Within HISS, ordered In<sub>0.5</sub>GaAl<sub>0.5</sub>NAs [Pm, no. 6] (at 6 GPa) is found to have a calculated band-gap energy of 0.00 eV. Within DFT (r2SCAN), Be2Zn3S4Se [I-4m2] (+2.4% shear strain between [100] and [001]) is found to have a calculated band-gap energy of 3.31 eV. Within EV93, PtS [P42/mmc] (at 9 GPa) is found to have a calculated band-gap energy of 0.71 eV. As measured, PtS (P42/mmc) at ambient pressure has an optical gap of 0.8 eV (300 K, direct). Within GW (G0W0@r2SCAN), In2Se2S [Cm] is found to have a calculated band-gap energy of 1.74 eV. F3 Ga1 Rb1 [P-1, no. 2] was studied in PBEsol+D3(BJ), where its calculated band-gap energy equals 4.92 eV. C2 Nb1 Si1 W2 [Cm, no. 8] was studied in HSEsol+SOC, where its calculated band-gap energy equals 0.00 eV. ordered In<sub>0.75</sub>Ga<sub>0.25</sub>Se<sub>0.5</sub>S<sub>0.5</sub> [R3m, no. 160] (at 4.5 GPa) was studied in rVV10, where its calculated band-gap energy equals 0.46 eV. Ga4 Mg1 O7 [C2/c, no. 15] was studied in DD-r2SCANH, where its calculated band-gap energy equals 6.19 eV.